Simulation summary

single-layer GeS with the SnS-type structure, at -2% strain along the zigzag axis with the other axis held, in a form with no polar shift, on the polar form's lattice / HSE06 on r²SCAN+rVV10 geometries (remark: not checked against measurements) / E_tot w.r.t. the polar form: 852.67 meV per 4-atom cell
SnS-structured SnS in the monolayer limit, at +2% strain along the zigzag axis with the other axis held, in a form with the cell's two metals shifted opposite ways, on the polar form's lattice / r²SCAN+rVV10 (remark: not checked against measurements) / E_tot w.r.t. the polar form: 74.46 meV per 4-atom cell
an SnS-type monolayer of SnTe, at +4% strain along the zigzag axis with the other axis held, in a form with no polar shift, on the polar form's lattice / DFT (PBEsol) (remark: not checked against measurements; it has no polar well) / E_tot w.r.t. the polar form: 0.06 meV per 4-atom cell
single-layer GeSe with the SnS-type structure, at -2% strain along the zigzag axis with the other axis held, in a form with no polar shift, on the polar form's lattice / r²SCAN+rVV10 (remark: not checked against measurements; the gap closes away from the polar form, so it's sensitive to the k-mesh) / E_tot w.r.t. the polar form: 560.25 meV per 4-atom cell
single-layer SnSe with the SnS-type structure, at +2% strain along the armchair axis with the other axis held, in a form with the cell's two metals shifted opposite ways, on the polar form's lattice / DFT (r2SCAN) (remark: not checked against measurements) / E_tot w.r.t. the polar form: 100.64 meV per 4-atom cell